DFT results

| Compound | Symmetry | System | Theory | Remark | Binding energy (positive if they attract) [eV] |
|---|---|---|---|---|---|
| Ru | P6<sub>3</sub>/mmc | interstitial N paired with Si substituting for Ru, separated by 4.50 Å, 1 host atom adjacent to both, 6 Ru around N, 96-site supercell | PBEsol on rescaled r2SCAN geometries | not checked against measurements; the interaction reaches far, so further shells and periodic images may matter | 0.099 |
| Co | Fm-3m | substitutional Ti-Ti pair on Co sites, pair distance 4.98 Å, ideal-lattice site distance 4.97 Å, 1 host atom(s) neighbouring both, 108-site cell, FM-aligned moments | PBEsol on rescaled r2SCAN geometries | the same calculation in r2SCAN missed its lab check on indium's pairs in Cu and Ag | 0.006 |